formula; case; functional; remark; scandium-45 quadrupole coupling constant (QCC) [MHz]; asymmetry parameter η
w-AlN; Sc_Al–Li_Al, charge +1, spin 3/2, about Cs symmetry, nucleus: Sc with 4 N at 2.03 to 2.08 Å, part of the defect, 3.02 Å from the atom with the most spin; HSE06; not checked against measurements; -10.7; 0.28